Relaxed structures from a DFT study of the gas-phase protolysis RuOF4 + (CH3)2NNH2 → RuO(CH3N(CH3)NH)F3 + HF

They can include metastable forms and fragments. Learned potentials proposed many of the starting structures.

A free molecule (2 C, 3 F, 7 H, 2 N, 1 O and 1 Ru atoms, singlet), relaxed in ωB97X-D3(BJ):
16
pbc="F F F"
Ru 0.928 -0.613 -1.875
C 0.026 1.534 0.576
H 0.097 2.082 1.526
H -0.84 1.894 -0.001
H 0.94 1.694 -0.006
N -0.105 0.116 0.869
C -1.179 -0.318 1.746
H -1.231 0.349 2.616
H -0.979 -1.343 2.091
H -2.144 -0.297 1.211
N 0.489 -0.753 0.085
H 0.357 -1.707 0.413
F 1.025 -2.463 -1.732
F -0.591 0.444 -2.05
F 0.864 -0.815 -3.756
O 2.343 0.194 -1.712

A free molecule (2 C, 3 F, 7 H, 2 N, 1 O and 1 Ru atoms, triplet), relaxed in ωB97X-D3(BJ):
16
pbc="F F F"
Ru 1.765 -0.117 -1.352
C -1.055 0.269 1.934
H -2.133 0.463 2.01
H -0.83 -0.72 2.37
H -0.514 1.044 2.495
N -0.655 0.318 0.537
C -1.454 -0.394 -0.446
H -2.516 -0.208 -0.237
H -1.204 -0.021 -1.446
H -1.252 -1.478 -0.397
N 0.605 0.567 0.241
H 1.108 0.951 1.034
F 2.959 -0.376 -2.798
F 3.133 0.688 -0.404
F 0.615 0.693 -2.553
O 1.428 -1.679 -0.988

The products' complex (2 C, 4 F, 8 H, 2 N, 1 O and 1 Ru atoms, singlet), relaxed in ωB97X-D3(BJ):
18
pbc="F F F"
Ru 0.392 -0.12 1.608
F 3.439 0.154 -0.582
F -1.022 0.734 2.517
F -0.694 -1.633 1.707
F 1.625 -1.189 0.452
O 1.687 -0.029 2.556
C -1.909 0.033 -0.395
H -2.351 0.28 0.578
H -2.103 -1.024 -0.615
H -2.331 0.669 -1.19
N -0.449 0.223 -0.344
C 0.259 -0.14 -1.581
H -0.241 0.368 -2.42
H 1.301 0.184 -1.507
H 0.212 -1.228 -1.704
N 0.057 1.305 0.327
H -0.708 1.855 0.728
H 2.836 -0.444 -0.134

The reactants' complex (2 C, 4 F, 8 H, 2 N, 1 O and 1 Ru atoms, singlet), relaxed in ωB97X-D3(BJ):
18
pbc="F F F"
Ru 0.528 -0.04 1.62
F -0.807 1.235 2.033
F 0.705 -0.386 3.42
F 1.58 -1.57 1.309
F -0.893 -1.268 1.572
O 1.656 1.01 1.177
C 0.199 -1.159 -1.163
H -0.218 -1.11 -2.179
H -0.203 -2.022 -0.622
H 1.292 -1.234 -1.185
N -0.181 0.077 -0.441
C 0.35 1.263 -1.157
H 0.088 2.168 -0.594
H 1.44 1.182 -1.239
H -0.112 1.299 -2.153
N -1.61 0.195 -0.498
H -1.97 -0.622 -0.01
H -1.845 0.98 0.109
